DFT results

Formula, Functional, Result
2:1 CN:Sb mixed monolayer on the carbon face of cubic (3C) SiC(111) strained by −1%, our DFT code (r2SCAN), ionisation potential 8.92 eV; electron affinity 7.27 eV
"CN/3C-SiC(111) (Si face, ε = −2.3%)", our DFT code (r2SCAN), ionisation potential 10.7 eV; electron affinity 9.17 eV
"CN/NC/P-terminated 3C-SiC(111) (1:1:1 site ratio, C face, ε = −2.3%)", our DFT code (r2SCAN), ionisation potential 10.2 eV; electron affinity 8.62 eV
silicon (111) surface strained by +2% with hydrogen on two thirds of its sites and OH on the rest, VASP (HSE06), ionisation potential 4.76 eV; electron affinity 3.73 eV
2:1 CN:Sb mixed monolayer on the silicon face of cubic (3C) SiC(111) strained by −0.5%, HSE06, ionisation potential 9.74 eV; electron affinity 7.54 eV
"CH3/F/H-functionalized Si(111) (1/3 coverage each, ε = −3%)", VASP (HSE06), ionisation potential 4.83 eV; electron affinity 4.03 eV
(111)-oriented diamond with surface coverages of ⅓ OH and ⅔ H under an applied strain of −1.5%, HSE06, ionisation potential 4.35 eV
−0.5% strained 3C-SiC(111) with a mixed 2:1 F/OH termination on its Si face, VASP (HSE06), ionisation potential 7.73 eV
fluorine on the (111) surface of germanium, our DFT code (r2SCAN), ionisation potential 7.22 eV
⅓ Cl + ⅓ F + ⅓ H on diamond (111) at +1.5% strain, HSE06, ionisation potential 6.77 eV; electron affinity 1.56 eV